When Ca2AuN (R-3m) is calculated with PET-MAD-S 1.6 (machine-learned potential), the wavenumber of the lowest-lying optical phonon at the Brillouin zone centre (negative if imaginary) is 74.52 cm⁻¹. We ran HSE06 on Zn4Au3Pd (#123) and found that its wavenumber of the lowest-lying optical phonon at the Brillouin zone centre (negative if imaginary) is 46.38 cm⁻¹. When Ir2Y2Mg (#71) (at 1.5 GPa) is calculated with PET-OMat-S (machine-learned potential), the wavenumber of the lowest-lying optical phonon at the Brillouin zone centre (negative if imaginary) is 91.43 cm⁻¹. When TlKGeCl5Br (#44) is calculated with rev-vdW-DF2, the wavenumber of the lowest-lying optical phonon at the Brillouin zone centre (negative if imaginary) is 12.30 cm⁻¹.